Computed values

formula, symmetry, case, theory, remark, result, experiment
AsMg4P2Rb, P4/mmm, "neutral Mg vacancy (V_Mg), 32-atom supercell, elemental reference states", HSE06, doubtful: it includes the strain energy of another functional's geometry, formation energy 3.52 eV, -
CoGeMo, Pnma, -, OFR2, -, calculated band gap 0.00 eV, -
Cu4RhTa, F-43m, "neutral H interstitial (H_i), supercell of 24 atoms", PBEsol, -, density of states within about 0.4 eV of the Fermi level 0.404 states/eV per atom, -
SiSn, Pmna, "(100) surface, film thickness: 8.3 Å, termination: H", HSEsol+SOC, doubtful: this k-mesh is coarse for a metal, ionization energy 4.85 eV, -
Te2W, -, "Se incorporated on the Te sublattice (Se_Te) in a sheet, 4.17% Se doping", LDA, -, electron affinity 3.91 eV, -
fluorite-type AuGa2, -, -, PBEsol, -, calculated band gap 0.00 eV, "band gap 0 eV (CaF2 type, a metal, no gap)"
CdDy, Pm-3m, "(110) surface, 7.9 Å thick film", PBEsol, -, mean distance to the nearest neighbour 3.191 Å; distance between the film's outermost nuclei 5.279 Å; shortest distance between two atoms 3.160 Å, -
Bi3InS6, Cm, "Sb incorporated on the Bi sublattice (Sb_Bi) (site 3 of 3), 1 in every 9 substituted", MS0, doubtful: it includes the strain energy of another functional's geometry, substitution energy 0.21 eV, -
AsBa3La3P2Se3, Cm, -, PBEsol, -, calculated band gap 0.68 eV, -
Na4Ag2PSb, Amm2, "neutral P vacancy, 32-atom cell, from the pure elements", LDA, doubtful: it includes the strain energy of another functional's geometry, formation energy 2.12 eV, -
Heusler AlPd2Ti, Fm-3m, "(110) surface, 10.9 Å thick film", HISS, doubtful: it includes the strain energy of another functional's geometry, surface energy 1.61 J/m2, -
Ge2LaNi2Zr, P-3m1, "neutral Ni vacancy (V_Ni), 24-atom supercell, elemental reference states", r2SCAN, -, formation energy 1.05 eV, -